DFT results

Task: estimate the HISS result for a Si vacancy with added 3 H near the interface of SiO2 on the polar faces of 4H-SiC (0.7 Å into the 4H-SiC from interface 1, the Si face, (0001), of 4H-SiC against SiO2) (remark: one site in one model; a metastable level in HSE06; the passivant doesn't stay bonded at the defect; the defect moves or rebonds away from this site; includes a wider rearrangement of the stack; its rebonding leaves an atom further out short of a bond; its depth differs with its charge; the same calculation in HSE06 missed its lab check).
Answer: transition level above valence band of 4H-SiC (+4/+3) 1.53 eV